First-principles data

Within GW (G₀W₀@r2SCAN), Al₄GaP₂As₃ (Imm2) is found to have a calculated smallest direct gap of 2.270 eV. Pb₅SSeTe₃ (R3m) was studied in DFT-HSE06, where its calculated smallest direct gap equals 1.637 eV.